DFT results

CrB-type niobium monoboride, (101) top surface, current in that plane and perpendicular to [10-1], single crystal with fully diffuse surfaces / r2SCAN + a Boltzmann size-effect model (remark: not checked against measurements; its bulk resistivity comes from a calculation that missed its lab check) / ρ(295 K) of a square wire, w = h = 5 nm: 32.0 μΩ-cm / ρ(295 K) of a square wire, w = h = 10 nm: 20.5 μΩ-cm / ρ(295 K) of a square wire, w = h = 20 nm: 14.5 μΩ-cm
Heusler AlZrCu$_2$ (Fm$\bar{3}$m, #225), (110) top surface, current along [1-10], single crystal with fully diffuse surfaces / r2SCAN + a Boltzmann size-effect model (remark: not checked against measurements; its bulk resistivity comes from a calculation that missed its lab check) / ρ(295 K) of a square wire, w = h = 5 nm: 43.2 μΩ-cm / ρ(295 K) of a square wire, w = h = 10 nm: 29.2 μΩ-cm / ρ(295 K) of a square wire, w = h = 20 nm: 22.5 μΩ-cm
Au (Fm-3m), averaged over orientations, single crystal with fully diffuse surfaces / r2SCAN + SOC + a Boltzmann size-effect model (remark: not checked against measurements) / ρ(295 K) of a square wire, w = h = 5 nm: 19.9 μΩ-cm / ρ(295 K) of a square wire, w = h = 10 nm: 11.6 μΩ-cm / ρ(295 K) of a square wire, w = h = 20 nm: 7.37 μΩ-cm / ρ(295 K) of a square wire, w = h = 50 nm: 4.81 μΩ-cm
Heusler AlHfNi$_2$, averaged over orientations, single crystal with fully diffuse surfaces / r2SCAN + SOC + a Boltzmann size-effect model (remark: not checked against measurements; its bulk resistivity comes from a calculation that missed its lab check) / ρ(295 K) of a square wire, w = h = 5 nm: 60.5 μΩ-cm / ρ(295 K) of a square wire, w = h = 10 nm: 49.4 μΩ-cm / ρ(295 K) of a square wire, w = h = 20 nm: 44.0 μΩ-cm / ρ(295 K) of a square wire, w = h = 50 nm: 41.0 μΩ-cm
IrLi (P$\bar{6}$m2, #187), (11-20) top surface, current in that plane and perpendicular to [0001], single crystal with fully diffuse surfaces / r2SCAN + a Boltzmann size-effect model (remark: not checked against measurements; its bulk resistivity comes from a calculation that missed its lab check) / ρ(295 K) of a square wire, w = h = 5 nm: 13.7 μΩ-cm / ρ(295 K) of a square wire, w = h = 10 nm: 9.93 μΩ-cm / ρ(295 K) of a square wire, w = h = 20 nm: 8.05 μΩ-cm
Rh2As (Fm-3m), (001) top surface, current in that plane and perpendicular to [110], single crystal with fully diffuse surfaces / r2SCAN + a Boltzmann size-effect model (remark: not checked against measurements; its bulk resistivity comes from a calculation that missed its lab check) / ρ(295 K) of a square wire, w = h = 5 nm: 25.9 μΩ-cm / ρ(295 K) of a square wire, w = h = 10 nm: 15.0 μΩ-cm / ρ(295 K) of a square wire, w = h = 20 nm: 9.54 μΩ-cm
L12 Ga$_3$Sc, (001) top surface, current in that plane and perpendicular to [100], single crystal with fully diffuse surfaces / r2SCAN + a Boltzmann size-effect model (remark: not checked against measurements; its bulk resistivity comes from a calculation that missed its lab check) / ρ(295 K) of a square wire, w = h = 5 nm: 32.7 μΩ-cm / ρ(295 K) of a square wire, w = h = 10 nm: 22.5 μΩ-cm / ρ(295 K) of a square wire, w = h = 20 nm: 17.3 μΩ-cm
β-ZrSi (Cmcm), (100) top surface, current in that plane and perpendicular to [001], single crystal with fully diffuse surfaces / r2SCAN + a Boltzmann size-effect model (remark: not checked against measurements; its bulk resistivity comes from a calculation that missed its lab check) / ρ(295 K) of a square wire, w = h = 5 nm: 46.3 μΩ-cm / ρ(295 K) of a square wire, w = h = 10 nm: 30.7 μΩ-cm / ρ(295 K) of a square wire, w = h = 20 nm: 22.5 μΩ-cm